First-principles data

Q: What does r2SCAN give for nitrogen-doped t-ZrO2 (P42/nmc), anion-site dopant fraction 3.12%, compensating oxygen-vacancy fraction 1.56% of O sites (sharing the in-plane lattice of the polar phase's (111) film at -2% biaxial strain, in the orientation where its own energy is lowest, Zr32O61N2 computational cell) (remark: the same calculation in r2SCAN+rVV10 missed its lab check)?
A: The energy referenced to the polar Pca21 film is -3.9 meV per formula unit.

Q: What does LDA give for La-doped antipolar orthorhombic Pbca HfO2 with 6.25% La on the cation sites and 1.56% charge-compensating O vacancies on the O sites (lattice-matched to the polar phase's (001) plane under -3% biaxial strain, own minimum-energy orientation, cation disorder from a single Hf30La2O63 SQS) (remark: not checked against measurements)?
A: The energy referenced to the polar Pca21 film is -79.5 meV per formula unit.

Q: What does HSE06 on r2SCAN+rVV10 geometries give for tetragonal (P42/nmc) Hf0.5Zr0.5O2 with Sc on 12.5% of the cation sites and compensating vacancies on 3.12% of the O sites (clamped to the polar phase's (111) plane at 0% biaxial strain, in its own lowest orientation, one quasi-random Hf14Zr14Sc4O62 cell) (remark: the same calculation in r2SCAN+rVV10 missed its lab check)?
A: The energy referenced to the polar Pca21 film is 10.0 meV per formula unit.

Task: estimate the PBEsol result for ZrO2 (polar orthorhombic Pca2₁) doped with Zn on 3.12% of the cation sublattice and charge-balanced by vacancies on 1.56% of O sites (lattice-matched to the polar phase's (111) plane under 0% biaxial strain, own minimum-energy orientation, cation disorder from a single Zr31ZnO63 SQS) (remark: not checked against measurements).
Answer: energy referenced to the polar Pca21 film 0.0 meV per formula unit